Simulation summary

We ran GGA-PBEsol on tetragonal AuLi4 [I4/m] and found that its near-Fermi-level density of states (DOS, window half-width ≈ 0.4 eV) is 0.345 states/eV per atom. We ran rVV10 on W substituting for Ti in ZrTiSe4 [P2/m] (1 in 4) and found that its near-Fermi-level density of states (DOS, window half-width ≈ 0.4 eV) is 0.432 states/eV per atom. When a neutral Ag-on-Ni antisite (next to 6 Te) in Ni2AgTe3 [P-3m1] (36-atom cell) is calculated with r²SCAN, the near-Fermi-level density of states (DOS, window half-width ≈ 0.4 eV) is 0.303 states/eV per atom. When hexagonal TaFeB4(11-20) surface [P6/mmm] (4.6 Å film) is calculated with r2SCAN+rVV10, the net magnetization is 0.30 Bohr magnetons per atom. When tetragonal BaMnPF(100) surface [P4/nmm] (7.9 Å film) is calculated with r²SCAN, the near-Fermi-level density of states (DOS, window half-width ≈ 0.2 eV) is 0.308 states/eV per atom, the spin polarisation in the vicinity of the Fermi level is -2.47 % and the maximum local spin moment is 3.638 Bohr magnetons. When the V_Si^{×} defect (site 1 of 3) in monoclinic ordered Sn0.4Ge0.3Si0.3 [Cm] (30-atom cell) is calculated with GGA-PBEsol, the near-Fermi-level density of states (DOS, window half-width ≈ 0.4 eV) is 0.250 states/eV per atom. When the Ti_Ru^{×} defect (next to 3 Ta and 5 Ti) in monoclinic Ti4TaRu3Cu2 [Cm] (30-atom cell, from the pure elements) is calculated with GGA-PBEsol, the E_f is 1.41 eV. We ran HSE03 on a neutral Pt vacancy (next to 1 As and 7 Pt) in Ba2Pt8As [Cm] (33-atom cell) and found that its near-Fermi-level density of states (DOS, window half-width ≈ 0.4 eV) is 0.424 states/eV per atom. We ran LDA on tetragonal Cu2CdSiS4(100) surface [I-42m] (10.8 Å film) and found that its ionization potential (IP) is 5.80 eV. We ran r2SCAN+rVV10 on rhombohedral Ti2Pt3Cu3(10-10) surface [R32] (6.1 Å film) (remark: doubtful: it includes the strain energy of another functional's geometry) and found that its surface energy γ is 2.27 J/m2. When an isolated sheet of monoclinic CuC4N2H4Cl2 [C2/m] (2 layers) is calculated with HSE06+D3, the cleavage energy Ecl is 0.29 J/m2. We ran SevenNet-l3i5 (machine-learned potential) on monoclinic La6As3Bi2Sb [C2/m] and found that its transverse sound velocity vt of the polycrystalline aggregate is 1.991 km s⁻¹ and its Debye temperature (elastic) is 206.0 K. We ran PET-MAD-S 1.6 (machine-learned potential) on orthorhombic W6Mo(001) surface [Fmmm] (15.6 Å film) and found that its surface energy γ is 3.52 J/m2. We ran HSE on the I_Se defect in trigonal Fr3TeSe [P3] (1 in 6) (remark: doubtful: a missing or small moment may come from starting with too little spin, or none) and found that its calculated highest occupied to lowest unoccupied eigenvalue gap is 0.000 eV. We ran GGA-PBEsol on monoclinic La3Pt2Zn4 [C2/m] and found that its near-Fermi-level density of states (DOS, window half-width ≈ 0.4 eV) is 0.695 states/eV per atom. We ran HSE on orthorhombic Cu2HgSiS2Te2 [Fmm2] (remark: doubtful: a reported test of magnetic order or of stability may not show what is said of it) and found that its calculated bandgap energy is 0.84 eV.